First-principles data

1. single Sr atom on free-standing ML 1T-HfSe2 with a top-bottom Se vacancy pair at the shortest possible separation, at the transition state for passing through: r²SCAN+rVV10 magnitude of z relative to the sheet midplane 1.59 Å, QTAIM charge of Sr 1.46 e, shortest Sr-Se distance 3.13 Å, shortest Sr-Hf distance 3.49 Å, E_def of the sheet 2.43 eV
2. product complex of the gas-phase protolysis RuOF4 + HN(CH3)2 → RuO(N(CH3)2)F3 + HF, singlet: PW6B95-D3(BJ)//ωB97X-D3(BJ) (remark: not checked against measurements) ΔH_298 with respect to the isolated reactants -141.7 kJ/mol
3. non-crystalline In–Ga–Zn oxide with [In]:[Ga]:[Zn] = 5:1:3, Zn atom (bonded to 4 O at 1.90 to 2.01 Å), defect-free, quenched sample 6: DFT (r2SCAN) (remark: such values missed their lab check; a learned potential made the glass) zinc-67 quadrupolar coupling C_Q -19.6 MHz, quadrupolar asymmetry 0.66
4. substitutional Zr impurity at a lattice site 2.5 Å beneath the (110) surface of Cu: rev-vdW-DF2 (remark: this method missed its lab check on pure metals) ΔE_sub (Zr from Zr(s), Cu to Cu(s)) 0.16 eV, solute segregation energy (zero at the corresponding site 3.7 Å deep, negative where this site is more stable) -0.28 eV
5. diamond (carbon), interstitial Mg, charge -2, no free-carrier scattering, 1e20 defects/cm³: HSE06 (partly with r²SCAN force constants) + T-matrix and Boltzmann transport (remark: the same calculation in r2SCAN missed its lab check on dopants that give free carriers; from a small supercell, whose images affect the defect strongly) lattice thermal conductivity κ_L at 300 K for a boundary mean free path of 20 nm 53.8 W/(m·K), lattice thermal conductivity κ_L at 300 K for a boundary mean free path of 100 nm 118 W/(m·K), lattice thermal conductivity κ_L at 300 K for a boundary mean free path of 1000 nm 199 W/(m·K)
6. CuI (F-43m), in shear on (111) along [11-2], other stresses relaxed: DFT (r2SCAN) true shear stress at a shear strain of 1.4% 0.17 GPa, true shear stress at a shear strain of 3.5% 0.39 GPa, true shear stress at a shear strain of 7% 0.73 GPa, true shear stress at a shear strain of 10.5% 1.03 GPa, true shear stress at a shear strain of 14% 1.29 GPa, true shear stress at a shear strain of 17.5% 1.50 GPa
7. rearranged form of amorphous HfO2 with F, then modified (added HF: 5.0 per nm²), recoil ejection of H from the surface, kick along the outward normal to the H atom, which has 1 H-F bond to the surface and lies 2.36 Å below the highest atom, 1.19 nm² cell at 0 K: r²SCAN molecular dynamics (remark: not checked against measurements; a learned potential made the glass) estimated outward translational energy of the desorbed H atom after a recoil of 6.498 eV 0.10 eV, estimated outward translational energy of the desorbed H atom after a recoil of 8.958 eV 2.69 eV
8. monoclinic HfO2 (P21/c) with compensating vacancies on 1.56% of the O sites and 6.25 cat.% La successively filling adjacent cation planes perpendicular to the b axis of the polar phase, stress-free, Hf30La2O63 cell: DFT (LDA) mean static dielectric constant at fixed strain 18.2, ε_min^S (static, smallest principal value) 15.2, intermediate principal static dielectric constant (strain-clamped) 19.1, maximum principal value of the clamped static dielectric tensor (constant strain) 20.4
9. an As vacancy near the interface of Al2O3 on In0.5Ga0.5As(110), 0.6 Å into the In0.5Ga0.5As from interface 1, the upper (110) face of In0.5Ga0.5As against Al2O3, at a site bonded to 1 Al + 2 Ga + 1 In: TASK (remark: one site in one model; includes a wider rearrangement of the stack; not converged with the cell's size; the same calculation in HSE06 missed its lab check) (+1/-1) charge transition level above the VBM of In0.5Ga0.5As 0.30 eV
10. Hf0.5Zr0.5O2 in the tetragonal P42/nmc phase with 12.5% scandium and 6.25% molybdenum substitution on the cation sublattice, stress-free, one quasi-random Hf13Zr13Sc4Mo2O64 cell: r²SCAN+rVV10 (remark: not checked against measurements) minimum pseudocubic lattice parameter 5.058 Å, intermediate pseudocubic lattice constant 5.071 Å, length of the longest pseudocubic cell edge 5.179 Å
11. Rh (Fm-3m), cleavage through a sheet of interstitial B in the (111) plane, 4.0 B per nm² or 1 per 4 primitive cells of the plane, neutral cell, cut between atomic planes 2.19 Å apart: DFT (r2SCAN) (remark: r2SCAN probably overstates the clean faces' magnetism) normal traction T_n at rigid opening δ = 2.2 Å 4.94 GPa
12. hexagonal niobium diboride (P6/mmm, No. 191), substitutional Ta on the Nb site: DFT (r2SCAN) q_Bader(Ta) 1.55 e, local magnetic moment on Ta 0 μ_B, relaxation volume -0.4 Å^3, minimum Ta-B distance 2.44 Å, minimum Ta-Nb distance 3.10 Å
13. monolayer of TiOF2 isostructural with NbOI2, in a form with the cell's two metals shifted opposite ways, on its own relaxed lattice: DFT (LDA) (remark: not checked against measurements; the polar form is unstable) E_rel (reference: polar structure) -34.55 meV per 8-atom cell
14. a single Ta adatom on Nb(100): DFT-PBEsol (remark: the same calculation in r2SCAN+rVV10 missed its lab check on metal adatoms) adatom adsorption energy E_ads (gas-phase atom as zero, negative if bound) -8.264 eV
15. gaseous ZnF(NH2), name: amidofluorozinc: G0W0@ωB97X-D3(BJ)//ωB97X-D3(BJ) (remark: not checked against measurements) ionization energy of occupied level 2, counted from the highest, degenerate levels grouped 13.4 eV, ionization energy of occupied level 3, counted from the highest, degenerate levels grouped 13.6 eV, ionization energy of occupied level 4, counted from the highest, degenerate levels grouped 14.1 eV, ionization energy of occupied level 5, counted from the highest, degenerate levels grouped 16.2 eV, ionization energy of occupied level 6, counted from the highest, degenerate levels grouped 18.2 eV, ionization energy of occupied level 7, counted from the highest, degenerate levels grouped 18.3 eV
16. reaction Si2H6* → 2 SiH3* on Co/Si-terminated CoSi(100) precovered with 1.9 (EtCp) per nm², 1.56 nm² cell: harmonic transition-state theory on rev-vdW-DF2 (remark: this method missed its lab check on clean surfaces' barriers; it may split as it lands; the barrier may be too high, as the path starts above the reactants' lowest state; a lower path, on which other bonds change too, may exist) log10 k_fwd (s⁻¹) at 200 °C -1.3, log10 k_fwd (s⁻¹) at 300 °C 1.1, log10 k_fwd (s⁻¹) at 400 °C 2.8